hexagonal La2O3 (space group P-3m1), Co on La's site by r2SCAN meta-GGA => μ_Co in the PAW sphere at defect charge state q = -2 1.96 μ_B, μ_Co in the PAW sphere at defect charge state q = -3 1.40 μ_B